Calculated properties

At the r2SCAN level, Gd2SiO5 (P21/c) shows a shear modulus of 58 GPa and a Young's modulus of 152 GPa.
According to r2SCAN, YAlSe3 (P2_1/c, no. 14) has a shear modulus of 20 GPa and a Young's modulus of 52 GPa.
According to r²SCAN+rVV10, LaPd2GeSb (P4/nmm) has a shear modulus of 38 GPa and a Young's modulus of 104 GPa.
According to r2SCAN, Nb4MoMn (P4/mmm, no. 123) has a shear modulus of 74 GPa and a Young's modulus of 197 GPa.